{"compound": "gas-phase dissociative ionization e⁻ + Co(NH2)(cod) → Co(NH2) + cod⁺ + 2 e⁻", "system": "cod: 1,5-cyclooctadiene", "method": "B2GP-PLYP-D3(BJ)//ωB97X-D3(BJ)", "remark": "not checked against measurements; spin-contaminated", "0 K thermochemical limit for the reaction [eV]": 10.45}
{"compound": "MgO", "space_group": "Fm-3m", "system": "Ga on Mg's site next to Ti on Mg's site, charge -1, spin 1, about C2v symmetry, nucleus: Ti with 6 O at 2.16 to 2.28 Å, part of the defect and with the most spin", "method": "PBEsol on HSE06 geometries", "remark": "not checked against measurements", "⁴⁷Ti QCC [MHz]": -38.0}
{"compound": "reaction Rh(cyclo[CCH2CH2CHCHCH2CH2CH])(acac)* → Rh(acac)* + cyclo[CCH2CH2CHCHCH2CH2CH]* on Rh(211)", "system": "acac: acetylacetonate", "method": "RPBE//rev-vdW-DF2", "remark": "an adsorbate's ring lies on the surface, and has nearly left its metal", "activation barrier relative to the adsorbed reactant [eV]": 0.04}
{"compound": "complexation reaction [Ti(H2O)6]³⁺ + C2H6O7P2²⁻ = [Ti(C2H6O7P2)(H2O)4]⁺ + 2 H2O in water", "system": "ligand, in any protonation state: 1-hydroxyethane-1,1-diphosphonate", "method": "ωB97M-V/C-PCM//B3LYP-D4 with no outer waters", "remark": "the same calculation in ωB97M-V/SMD missed its lab check", "log stability constant (log₁₀ K) at 25 °C": 37.4}
{"compound": "H2 adsorbed on Si-terminated TaSi2(10-12) precovered with 11.8 Si per nm²", "system": "1.53 nm² cell", "method": "rev-vdW-DF2", "net adsorbate charge (Bader partitioning of the electron density) [e]": -0.02, "work-function difference between the surface with and without the adsorbate [eV]": 0.00, "wavenumber of the stiffest harmonic adsorbate mode [cm^-1]": 4242}
{"compound": "ALD surface step MoO2I2* + B* → MoO2I* + BI* on Mo(321) with 16.2 nm⁻² of preadsorbed B", "system": "cell cross-section 1.11 nm^2", "method": "rev-vdW-DF2", "remark": "this method missed its lab check on clean surfaces' barriers; it may split as it lands; the search may have missed a lower arrangement of the layer", "E_a relative to separately adsorbed reactants [eV]": 0.73}
{"compound": "R3m InGaZnO4 with 11.1% of the Zn atoms replaced by Re (1.4×10²¹ cm⁻³)", "system": "crystal with Ga and Zn on separate layers, periodic array of neutral dopants, at the pristine r2SCAN lattice, dopant site point group 1, spin-orbit coupling not included", "method": "TASK on r2SCAN geometries", "remark": "not checked against measurements; another form is close in energy, and other methods may prefer it", "computed mean energy of the fourth-lowest majority-spin impurity band in the gap (above the valence band edge) [eV]": 2.19, "computed bottom of the fourth-lowest majority-spin impurity band in the gap (above the valence band edge) [eV]": 2.13, "computed top of the fourth-lowest majority-spin impurity band in the gap (above the valence band edge) [eV]": 2.24, "filling of the fourth-lowest majority-spin impurity band in the gap [%]": 100, "share on Re of the fourth-lowest majority-spin impurity band in the gap [%]": 64, "share on Re's neighbors of the fourth-lowest majority-spin impurity band in the gap [%]": 25}
{"compound": "bixbyite In2O3", "space_group": "Ia-3", "system": "Os on In's site, on the In site with 6 O neighbours at a mean 2.18 Å, net spin 3 μB at charge +2 and 2 μB at charge +1", "method": "hybrid DFT (HSE06)", "remark": "the host also self-traps holes; such energies were too low in their lab check", "vertical luminescence energy for valence-band hole capture, initial defect charge +1 [eV]": 1.37}
{"compound": "CdTe", "system": "palladium substituting for cadmium (Pd_Cd)", "method": "DD-RSH-CAM", "zero-phonon energy for electron capture at a centre of charge 0 [eV]": 1.12, "reorganisation energy λ for electron capture by a centre of charge 0 [eV]": 0.22, "mean phonon energy of the q → q − 1 electron-capture transition with q = 0 [meV]": 14, "lower bound on the HR factor for electron capture at charge 0": 15.3, "classical barrier for nonradiative electron capture in the 0 charge state [eV]": 0.93, "PL band maximum ħω_max for radiative capture of a CBM electron in charge state 0 [eV]": 0.90}
{"compound": "amorphous 1:1:2 indium-gallium-zinc oxide", "system": "Zn atom (neighbours O at 1.90, 1.96 and 2.00 Å; H at 1.64 Å; nearest metal Zn at 2.70 Å; 1.64 Å from the defect) at an O vacancy with one H 3.1 Å away (charge -1; as H on metal; the missing O was bonded to 1 In, 1 Ga and 2 Zn; the metals nearest to the vacant site are In at 1.7 Å, In at 2.1 Å, Zn at 2.2 Å, Ga at 2.7 Å and Zn at 3.2 Å)", "method": "DFT (r2SCAN)", "remark": "such values missed their lab check; a learned potential made the glass; metals trap two of the electrons, and in HSE06 such forms are almost never as stable as charge +1; includes a lasting rearrangement of the glass", "⁶⁷Zn quadrupole coupling constant (C_Q) [MHz]": -17.1, "quadrupolar asymmetry": 0.85}
{"compound": "hydroxylated α-quartz SiO2(0001) (9.7 geminal silanols/nm²)", "system": "ordered monolayer of the silanetriol C11H27NO3Si (O-H* + R-Si(OH)3 → O-Si(OH)2R* + H2O, R = 11-aminoundecyl), surface density 4.87 molecules per nm², 1 in each cell", "method": "r2SCAN+rVV10 on rev-vdW-DF2 geometries", "remark": "this kind of calculation missed its lab check; such changes were mostly too negative; the silanes aren't cross-linked; includes a rearrangement of the surface", "ΔWF upon coating (vacuum-level offset, band bending not included) [eV]": -2.01}
{"compound": "ScAl3", "space_group": "Pm-3m, no. 221", "system": "B atoms dispersed at random in the lattice interstices, 5.8 for every 100 atomic sites of the perfect crystal", "method": "DFT-PBEsol", "density of states at the Fermi level [states/(eV atom)]": 0.36}
{"compound": "Al2Pt", "space_group": "Fm-3m, no. 225", "system": "osmium substituting for aluminum (Os_Al), chemical potentials bounded by the elemental phases or spontaneous vacancy formation, competing compounds not considered", "method": "RPBE on r2SCAN geometries", "remark": "not checked against measurements", "defect formation energy of dissolved Os, Pt-rich chemical potentials, bulk Os reference [eV]": 1.27, "defect formation energy of dissolved Os, Al-rich chemical potentials, bulk Os reference [eV]": 2.59}
{"compound": "amorphous 1:4:1 indium-gallium-zinc oxide", "system": "O atom (neighbours Ga at 1.84 Å (which has 4 O), Ga at 1.87 Å (4 O), Zn at 2.00 Å (4 O), In at 2.34 Å (5 O)), undefected host, quenched structure no. 5, broadening width 1 eV, energies corrected to reproduce the experimental peak in ZnO", "method": "LAK with a full core hole on r2SCAN geometries", "remark": "such values missed their lab check; a learned potential made the glass", "oxygen K-edge photoabsorption onset (defined by σ reaching 0.25 Mb) [eV]": 532.94, "normalized first moment of the O K-edge XAS spectrum over 528–548 eV [eV]": 538.90, "O K-edge XAS peak position (1st of 3 peaks) [eV]": 534.1, "O K-edge absorption peak energy (2nd of 3 peaks) [eV]": 536.1, "O K-edge XANES peak position (peak 3 of 3) [eV]": 537.8}
{"compound": "aqueous cleavage of the Si-C bond of SiF3-CH2SiH3 (a cluster model of SiC or SiCO) by F⁻ with NH4⁺", "system": "1 M pre-complexed etchant, +3 explicit H2O, associative route, alternative to the lowest route found", "method": "r2SCAN-D4/SMD//B3LYP-D4", "remark": "this method missed its lab check; rough, as a constrained structure stands in for a saddle", "activation free energy at 25 °C (largest rise from the reactants or any earlier minimum) [kJ mol⁻¹]": 124.4}
{"compound": "perovskite BaZrO3 with 2 In for Zr and 1 O vacancy in 8 formula units", "system": "lowest arrangement found, stress-free, space group Pmm2", "method": "DD-PBE0 on r2SCAN+rVV10 geometries", "remark": "not checked against measurements; its symmetry isn't settled", "computed E_g [eV]": 3.96}
{"compound": "GaAs", "space_group": "F-43m, no. 216", "system": "Fe substituting for Ga at an undissociated screw dislocation, Burgers vector 1/2⟨110⟩, line along ⟨110⟩, core structure: glide set, reconstructed with a double period, one defect per 16.0 Å of line", "method": "DFT (r2SCAN)", "remark": "not checked against measurements", "ε(0/-1) − E_VBM,bulk at the core [eV]": 0.25, "ε(0/-1) − E_VBM in the bulk [eV]": 0.48}
{"compound": "reaction Ru(CH2CHCHCH2)(PhEt)(g) + 4 CH3CH2OH(g) → Ru(s) + 4 CH3CHO(g) + 6 C2H4(g)", "system": "PhEt: ethylbenzene", "method": "optB88-vdW//rev-vdW-DF2", "remark": "this method missed its lab check, putting depositions too far uphill", "ΔE_el for the reaction [eV]": 4.22, "Gibbs free energy change at 200 °C for gaseous reactants and products each at 1 bar [eV]": -0.59, "Gibbs free energy change at 300 °C for gaseous reactants and products each at 1 bar [eV]": -1.45, "Gibbs free energy change at 400 °C for gaseous reactants and products each at 1 bar [eV]": -2.31}
{"compound": "additional rhodium atom in the amorphous Ta3N5 matrix", "system": "net charge +1, mean of the cells", "method": "DFT (r2SCAN)", "remark": "a learned potential made the glass", "atoms-in-molecules charge of Rh in the pre-migration state [e]": 0.48, "net spin moment at the start of migration [Bohr magnetons]": 0.0, "d_NN(Rh) in the initial state of migration [Å]": 2.04, "host strain energy at the start of the migration path [eV]": 1.24}
{"compound": "hydroxylated (0001) surface of α-Al2O3 with a bridging OH density of 15.3 nm⁻²", "system": "C atom (bonded to 3 H and N; one of 3 alike) of intact adsorbed AlH3(NMe3), adsorbate coverage of 0.73 per nm²", "method": "r2SCAN ΔSCF on r2SCAN+rVV10 geometries", "remark": "its lab check passed, but had no case like this", "C 1s core-level binding energy (CLBE, from the surface's pre-adsorption vacuum level, aligned to one measured peak) [eV]": 290.88}
{"compound": "Ru-for-W substitution at the CSL interface of tetragonal WSi2(110) and WC-type TaN(0001) (Ta-terminated)", "system": "most stable solute position, Γ = 1/0.71 atoms/nm², 4:9 interface supercell, twisted by 0.2°, TaN lattice strained 3.1% and 2.3%", "method": "DFT (r2SCAN)", "remark": "an idealized interface, with no sites tried inside the TaN", "solute-to-nearest-Si distance for the Ru solute [Å]": 2.34, "solute-to-nearest-Ta distance for the Ru solute [Å]": 2.69, "solute-to-nearest-W distance for the Ru solute [Å]": 2.97, "q_Bader of the Ru solute [e]": -1.25, "ruthenium solute atomic volume from Voronoi analysis [Å3]": 12.8}
{"compound": "substitutional gallium (Ga_Al) near the interface in an amorphous Al2O3-on-InGa3Zn2O8 stack, both layers amorphous", "system": "within a-Al2O3, 5.1 Å beyond interface 1, first shell of 6 O", "method": "DFT (r2SCAN)", "remark": "one site in one model; shallow levels aren't counted", "preferred charge state for a Fermi level at the valence band top of amorphous InGa3Zn2O8 [e]": 1, "stable charge state with the Fermi level at the conduction band minimum of a-InGa3Zn2O8 [e]": 0.00}
{"compound": "AlTi2C", "space_group": "P6_3/mmc, no. 194", "system": "cadmium substituting for titanium (Cd_Ti)", "method": "DFT (r2SCAN)", "remark": "not checked against measurements", "Cd impurity formation energy, referenced to bulk Cd and bulk Ti [eV]": 3.64}
{"compound": "cuprite (Cu2O)", "system": "nitrogen substituting for oxygen neighboring nitrogen substituting for oxygen (N_O–N_O), lowest formation energy configuration for each q", "method": "hybrid DFT (HSE06)", "remark": "the spin is unsure; the supercell may bias an open shell's anisotropy; not checked against measurements", "lowest eigenvalue of the elastic dipole tensor in charge state 0 (positive for lattice expansion) [eV]": -3.2, "intermediate principal elastic dipole component, charge 0 (sign convention: positive = expansive) [eV]": -2.9, "elastic dipole tensor, max. principal value (q = 0, > 0 for expansion) [eV]": -1.2}
{"compound": "ZrHfO4", "space_group": "Pc, no. 7", "system": "carbon substituting for oxygen neighboring yttrium substituting for hafnium (C_O–Y_Hf), polar orthorhombic phase, Hf and Zr in alternate (001) planes, charge 0, spin 1/2, on the O site with 2 Hf and 2 Zr at a mean 2.19 Å, about C1 symmetry, nucleus: C with 1 O at 1.43 Å, 2 Zr at 2.22 to 2.25 Å, 1 Hf at 2.41 Å and 1 Y at 2.61 Å, part of the defect and with the most spin", "method": "PBEsol on HSE06 geometries", "remark": "this charge is never the stable one", "¹³C isotropic hyperfine parameter a_iso [MHz]": 45.6, "b(¹³C) (where A∥ = a + 2b) [MHz]": 56.7, "Voronoi spin population of the atom [electrons]": 0.596}
{"compound": "V_O near the a-Al2O3/a-SiO2 interface", "system": "in the amorphous SiO2, 0.5 Å away from interface 1", "method": "hybrid DFT (HSE06)", "remark": "one site in one model; the defect moves or rebonds away from this site; this method missed its lab check", "(0/-2) charge transition level above the VBM of amorphous Al2O3 [eV]": 5.30}
{"compound": "amorphous Ga-Zn mixed oxide with a molar Ga-to-Zn ratio of 1:5", "system": "Ga atom (with a share of the trapped electrons; neighbours O at 1.85, 1.89 and 1.92 Å; nearest metal Zn at 2.47 Å; 4.17 Å from the defect) at interstitial H (charge -1; as a hydroxyl; nearest metals Zn at 2.4 Å, Ga at 2.4 Å, Zn at 2.5 Å, Zn at 2.7 Å and Zn at 2.7 Å)", "method": "DFT (r2SCAN)", "remark": "such values missed their lab check; a learned potential made the glass; metals trap two of the electrons, and in HSE06 such forms are almost never as stable as charge +1; includes a lasting rearrangement of the glass", "⁷¹Ga quadrupole coupling C_Q (eQV_zz/h) [MHz]": -18.1, "quadrupolar asymmetry": 0.60}
{"compound": "IrSi", "space_group": "Pnma, no. 62", "system": "gallium substituting for silicon (Ga_Si)", "method": "PBEsol on r2SCAN geometries", "remark": "not checked against measurements", "Ga impurity formation energy, referenced to bulk Ga and bulk Si [eV]": 0.88}
{"compound": "adsorbate-free Si(001)-(2x1)", "system": "band of the umbrella of GeH3 bonded to Si (one mode per cell) at the reacting site after the step GeH4(g) → GeH3* + H* (at the two atoms of one dimer (bare Si and bare Sn)), supercell cross-section 2.4 nm²", "method": "DFT-PBEsol", "remark": "the product may have lower forms", "harmonic frequency ω [cm^-1]": 724}
{"compound": "a Ga vacancy near the interface of Al2O3 on Ga-terminated GaAs(001)", "system": "3.2 Å into the GaAs from interface 1, the upper cation-terminated (001) face of GaAs against Al2O3, at a site bonded to 4 As, Fermi level at the VBM of GaAs, against α-Ga", "method": "DFT (r2SCAN)", "remark": "one site in one model; not converged with the cell's size; not checked against measurements", "E_f (q = -2) [eV]": 3.96, "E_f (q = -3) [eV]": 4.52}
{"compound": "amorphous-phase Ta48Si12C40", "system": "quenched from the melt", "method": "LDA on PBEsol geometries", "remark": "some light atoms bonded to each other; a learned potential made the glass", "density of states at the Fermi level [states/(eV atom)]": 0.35}
{"compound": "diamond-cubic Ge", "space_group": "Fd-3m", "system": "B on Ge's site next to interstitial O, at the measured lattice, charge -1, C1 but nearly Cs symmetry, local vibrational mode: the highest of 5, shared by the defect's O and B", "method": "DFT-PBEsol", "harmonic vibrational frequency (64-site supercell, single k-point) [cm^-1]": 1140}